r²SCAN gives GaVO4 [I-4] a volume expansion upon Li insertion of -22.2 %, a mean lithium intercalation potential of 2.22 V, a mean lithium binding energy at interstitial sites of 2.22 eV, a lithium uptake in atoms per formula unit of 1 and an energy of the Li-filled structure relative to competing phases of 145 meV/atom.